We ran r2SCAN on Mg<sub>8</sub>CuIn<sub>2</sub> (Immm, #71) and found that its Re(ε) at 633 nm is -28 and its optical dielectric constant (imaginary part, 633 nm) is 32. When Lu<sub>3</sub>AlO<sub>6</sub> (Cmc2<sub>1</sub>, #36) is calculated with r2SCAN, the second-order elastic constant C<sub>11</sub> is 303 GPa, the second-order elastic constant C<sub>12</sub> is 86.3 GPa, the second-order elastic constant C<sub>13</sub> is 100 GPa, the second-order elastic constant C<sub>22</sub> is 277 GPa, the second-order elastic constant C<sub>23</sub> is 101 GPa and the second-order elastic constant C<sub>33</sub> is 343 GPa. We ran r2SCAN on RbDy(SO4)2 (Pnna) and found that its Rb 4p electron count per atom (filled states) is 6.0, its Rb 4p-band center vs. VBM (occupied states) is -7.68 eV, its Dy 5d electron count per atom (filled states) is 1.1, its Dy 5d-band center vs. VBM (occupied states) is -3.83 eV, its S 3p electron count per atom (filled states) is 1.2 and its S 3p-band center vs. VBM (occupied states) is -5.99 eV. When Mn2Rh5InB2 (P4/mbm) is calculated with r2SCAN, the atomic volume is 13 Å³ per atom.